Computed values

When [Pb(H₂O)₆]2+ in water (distorted pentagonal pyramidal, singlet) is calculated with ωB97M-V/SMD//B3LYP-D4 with no outer waters, the Pb IAO atomic charge is 1.35 e, the mean q_IAO per H₂O ligand is 0.11 e and the IAO charge on the most positive H is 0.430 e.